DFT results

compound & symmetry & system & method & result \\
\hline
Ti & P63/mmc, No. 194 & argon diffusing interstitially, transition state (highest barrier) for (001) in-plane diffusion, Ar surrounded by 6 Ti, host Ti off its lattice positions & r2SCAN & lower Ar vibrational frequency ħω normal to the jump path in a rigid host lattice 12 meV; higher vibrational energy ħω of Ar perpendicular to the migration path (host atoms fixed) 45 meV \\
TiAlN2 & I41/amd & Ar migration by the interstitial mechanism, at rest Ar takes a site of N and pushes that atom out, at the highest saddle for diffusion in three dimensions, Ar next to 2 Al and 4 N and 2 Ti, host N displaced off the lattice sites & r2SCAN & lower Ar vibrational frequency ħω normal to the jump path in a rigid host lattice 45 meV; higher vibrational energy ħω of Ar perpendicular to the migration path (host atoms fixed) 48 meV \\
Co & Fm-3m & interstitial Ar, ferromagnetic, another low site, Ar takes a site of Co and pushes that atom out, Ar next to 13 Co, host Co displaced off the lattice sites, 0.08 Å from the nearest ideal Co site & RPBE & Ar vibrational energy ħω (lowest of three modes, frozen host lattice) 18 meV; ħω_2 of Ar in the frozen host (ω1 ≤ ω2 ≤ ω3) 18 meV; vibrational quantum hν of Ar in a rigid host (stiffest of three modes) 19 meV \\
Ni2Si & Pnma, No. 62 & argon in an interstitial position, another low site, Ar takes a site of Si and pushes that atom out, Ar next to 10 Ni and 1 Si, host Si/Ni displaced off the lattice sites, 0.21 Å from the nearest ideal Si site & r2SCAN & Ar vibrational energy ħω (lowest of three modes, frozen host lattice) 26 meV; ħω_2 of Ar in the frozen host (ω1 ≤ ω2 ≤ ω3) 27 meV; vibrational quantum hν of Ar in a rigid host (stiffest of three modes) 30 meV \\